| Formula | Symmetry | Theory | Formation energy of a compound per Te atom by the RPA [eV] |
|---|---|---|---|
| NiAs-type scandium monotelluride | - | derived from the RPA on formation and cohesion (on r²SCAN's orbitals) | -2.57 |
| Pd3Te8 | R-3 | derived from the RPA on formation and cohesion (on r²SCAN's orbitals) | -0.32 |